Calculated properties

Compound	Space group	System	Functional	Remark	Result
Mg₃Ru₂	#213	DFT-r2SCAN optimised crystal structure	r2SCAN + Boltzmann transport with a constant relaxation time	this method missed its lab check on Hall coefficients for a constant mean free path; the mean Hall coefficient's sign depends on the scattering that is assumed	weak-field ordinary Hall coefficient at 295 K -0.542 ×10⁻¹⁰ m³/C
amorphous Si3N4 with 4.3 NH2 and 4.3 NH per nm²	-	MoO2Cl2 adsorbed on a full inhibitor layer of acetylacetone (enol) (bound by Hacac + NH2* → C5H7O2* + NH3; 3.4 per nm²), less one molecule per cell,, 1.16 nm² cell	HSE06-D3(BJ)//r2SCAN+rVV10	not checked against measurements; one patch of a glass that a learned potential made; the slab has a lower form	molecular E_ads, negative for exothermic adsorption -0.95 eV
gaseous GaHF2	-	-	ωB97X-D3(BJ)	-	total dipole moment 2.55 D
first transition state of Si-N bond breaking in the aqueous etching of SiCN by HF (modeled with the Si(OH)₃-NHSi(CH₃)₃ cluster)	-	3 further explicit waters, etchant at 1 mol/L, associative path; at this point: Si-F forms	ωB97M-V/SMD//B3LYP-D4	-	Wiberg bond order between the central Si and the leaving N 0.52; IAO charge on the central Si atom 1.88 e; intrinsic atomic orbital (IAO) charge of the departing nitrogen -0.93 e; Wiberg bond index of the forming Si–F bond 0.19
gaseous IrCl2Br	-	name: bromodichloroiridium	PBE0-D3(BJ)//ωB97X-D3(BJ)	not checked against measurements	vertical ionization energy 9.43 eV; EA (vertical) 3.08 eV
bare Si(100) in the p(2×2) buckled-dimer reconstruction	-	C atom (bonded to H and 2 C; one of 2 alike) of intact adsorbed Pt(MeCp)Me3, at a coverage of 0.85/nm²	PBEsol ΔSCF on r2SCAN+rVV10 geometries	its lab check passed, but had no case like this; partly dissociated, with a bond stretched by over 18%; at best metastable, as a reacted form is lower; less sure, as electrons probably drifted into a level that the hole pulls down	binding energy Eb of the carbon 1s level with respect to the vacuum level of the surface without adsorbates (calibrated to one measured line) 288.99 eV
clean Ru(0001)	-	C atom (in C6H5CoO; bonded to H, 2 C and Co; one of 5 alike) of reacted CoCp(CO)2 (split into C6H5CoO (on Ru) and CO (on Ru)), at a coverage of 0.99/nm²	PBEsol ΔSCF on r2SCAN+rVV10 geometries	its lab check passed, but had no case like this; other products may be lower	C 1s core-electron binding energy (CEBE) from EF on a scale anchored to one measured line 284.27 eV
amorphous InGaZnO4 of low density (5.53 g/cm³)	-	In atom (with a share of the trapped electrons; neighbours O at 2.18, 2.20, 2.22 and 2.25 Å; nearest metal In at 2.80 Å; 2.76 Å from the defect) at interstitial H (charge -1; as a hydroxyl; nearest metals Ga at 2.4 Å, In at 2.6 Å, In at 2.8 Å, Ga at 2.8 Å and In at 2.8 Å)	r2SCAN ΔSCF	not checked against measurements; a learned potential made the glass; the structure isn't a minimum in HSE06; metals trap two of the electrons, and in HSE06 such forms are almost never as stable as charge +1; includes a lasting rearrangement of the glass; without the cell's charged background, about 0.2 eV higher per unit of positive charge	ΔBE(In 3d) relative to the In mean in the defect-free film 0.05 eV
amorphous Al2O3 with 7.2 OH per nm²	-	Mo(C6H6)2 adsorbed, 1.11 nm² cell, gas at 10 Pa	transition-state theory on HSE06-D3(BJ)//r2SCAN+rVV10	not checked against measurements; a structure isn't fully relaxed; one patch of a glass that a learned potential made; the slab has a lower form	log10 of the fractional coverage of physisorbed or chemisorbed intact molecules in equilibrium with the gas at 250 °C, not counting reactions -3.5
alpha-quartz silica	-	point defect Crᵢ	DD-RSH-CAM	-	distance between Cr and its nearest neighbor O in the +4 charge state 1.93 angstrom; distance between Cr and its nearest neighbor O in the +3 charge state 1.93 angstrom; distance between Cr and its nearest neighbor O in the +2 charge state 2.00 angstrom; distance between Cr and its nearest neighbor O in the +1 charge state 2.11 angstrom; distance between Cr and its nearest neighbor O in the 0 charge state 1.91 angstrom; distance between Cr and its nearest neighbor O in the -1 charge state 2.24 angstrom
a free-standing (010) film of 6 cation layers cut from monoclinic (P21/c) ZrO2	-	with 3 H2O taken up on each face per 27 Å² cell	LDA on r2SCAN+rVV10 geometries	not checked against measurements; some molecules are loosely bound and turn easily; sensitive to the arrangement of H	magnitude of the vacuum-level step across the film 0.02 eV
polar orthorhombic (Pca21) ZrO2 with Al on 6.25% of the cation sites and compensating vacancies on 1.56% of the O sites	-	(001) film at -1% biaxial strain, one quasi-random Zr30Al2O63 cell, uniform polarization reversal with oxygen crossing the cation planes, through Pbcm	r2SCAN+rVV10	-	mean anion shift relative to the cation sublattice 0.763 angstrom; path-averaged effective charge of an anion -1.98 e
O vacancy in amorphous In–Ga–Zn–O with a cation ratio In:Ga:Zn of 1:4:1	-	averaged across sites, EF at the CBM, relative to half the O₂ energy	HISS	a learned potential made the glass; not checked against measurements; some of its traps are shallow in r2SCAN, and may ionise in a larger cell	defect formation energy, q = 0 4.12 eV
corundum-type gallium oxide	-	point defect C_Ga, q = +1, C displaced from the lattice site, without electron-phonon scattering, isotropic average	HSE06 (partly with r2SCAN force constants) + T-matrix and Boltzmann transport	the same calculation in r2SCAN missed its lab check on dopants that give free carriers; the defect's scattering is probably a little low	κph (T = 300 K, n_def = 1 × 10¹⁷ cm⁻³) 14.7 W/m·K; κL at 300 K with 1 × 10¹⁸ defects/cm³ 14.6 W/m·K; lattice thermal conductivity κl (300 K, 1e19 defects/cm³) 14.3 W/m·K; lattice contribution to the thermal conductivity at 300 K with 1 × 10²⁰ defects per cm³ 11.9 W/m·K; 300 K lattice thermal conductivity at a defect density of 1E21 cm-3 6.35 W/m·K
CaGe₂Pt	#71	relaxed using the r2SCAN functional, a the shortest axis and c the longest	LAK	-	specific Sharvin conductance, (111) plane 0.392 ×10¹⁵ S/m²
clean Cu(100)	-	ordered monolayer of the thiol C10H5F17S (R-SH → RS* + ½ H2, R = 1H,1H,2H,2H-perfluorodecyl), Γ = 2.63 molecules nm⁻², 1/cell	BEEF-vdW on rev-vdW-DF2 geometries	not checked against measurements; without the metal adatoms that real thiolates bind	grafting energy per molecule from the vapour onto the ungrafted surface (favourable when negative) -1.86 eV